Calculated properties

Calculations on diffusion of the interstitial H along the coincidence interface of Si-terminated CoSi2(111) with β-Si3N4(0001) (4:1 heterointerface supercell, azimuthal angle 0°, misfit strain of -1.2% and -1.2% accommodated in Si₃N₄) with r²SCAN (remark: this method missed its lab check; an idealized interface; depends on the coverage, as the cell is narrow) yield a point-defect segregation energy from bulk CoSi₂ (negative if exothermic) of -1.55 eV.